Computed values

Within revTPSS, monoclinic TiSc2SiO7 (Cm) (remark: doubtful) is found to have an average electron effective mass of 3.62 m₀. Within DFT (PBE), a neutral vacant indium site (Vac_In) in β-InSe (P6_3/mmc) (32-atom cell) (remark: doubtful) is found to have a total spin moment ms of the cell of 0.355 μ_B and a highest spin magnetic moment among all atomic sites of 0.019 μ_B. Within LDA+U, a 2D sheet of orthorhombic CrOCl (Pmmn) (1 layer) is found to have an electron affinity of 5.45 eV. the orthorhombic VTiO4 (010) surface (Cmmm) (6.5 Å film) was studied in DFT (PBEsol), where its γ_surf equals 0.34 J m⁻².